First-principles data

We ran scalar-relativistic CCSD(T) on an isolated pair of neutral Fe and Ru atoms (lowest electronic state found, classical scattering by the repulsive part of the potential, by centre-of-mass energy) (remark: not checked against measurements; less sure, as one determinant describes the pair poorly) and found that its momentum-transport cross section for collisions at 100 eV is 3.61 Å², its momentum-transport cross section for collisions at 300 eV is 2.36 Å², its momentum-transport cross section for collisions at 1000 eV is 1.36 Å² and its momentum-transport cross section for collisions at 3000 eV is 0.730 Å².